DFT results

| Formula | Case | Functional | Remark | Result |
|---|---|---|---|---|
| amorphous In-Ga-Zn-O (In:Ga:Zn = 4:1:1) | O atom (bonded to 3 In and 1 Ga; 3.86 Å from the defect) at an O vacancy holding one H (charge +1; as H on metal; the missing O was bonded to 4 In; nearest metals In at 2.0 Å, In at 2.3 Å, In at 2.6 Å, In at 2.6 Å and In at 3.5 Å) | r2SCAN | not checked against measurements; a learned potential made the glass; without the cell's charged background, about 0.2 eV higher per unit of positive charge; with the core hole its sign may differ | initial-state O 1s binding-energy shift (relative to its element's mean in the defect-free film) 0.03 eV; initial-state O 1s binding-energy shift (relative to the same atom without the defect) 0.02 eV |
| SiI$_3$_ads → SiI$_2$_ads + I_ads on silicon-terminated CoSi$_2$(111) | - | optB88-vdW//rev-vdW-DF2 | the same calculation in rev-vdW-DF2 missed its lab check | activation barrier from the adsorbed reactant 0.06 eV |
| the gas-phase dissociative ionization e⁻ + Me2O → CH2OMe⁺ + H + 2 e⁻ | parent molecule: dimethyl ether | PBE0-D3(BJ)//ωB97X-D3(BJ) | - | thermochemical threshold energy at 0 K 11.01 eV |
| pristine Ta(110) | surface Ta atom (bonded to 10 Ta, and to O of the adsorbate; level with the adsorbate-free surface's top heavy atom; one of 2 alike) beside reacted EtOH (split into C2H5O (on Ta) and H (on Ta)), coverage = 0.81/nm2 | r2SCAN ΔSCF on r2SCAN+rVV10 geometries | other products may be lower | core-level Ta 4f7/2 binding energy (from the Fermi level, calibrated to one measured line) 22.05 eV; core-level Ta 4f7/2 binding-energy shift (relative to the substrate's own line) 0.49 eV; initial-state part of the Ta 4f7/2 shift (relative to the substrate's own line) 0.59 eV; final-state (screening) part of the Ta 4f7/2 shift (relative to the substrate's own line) -0.10 eV |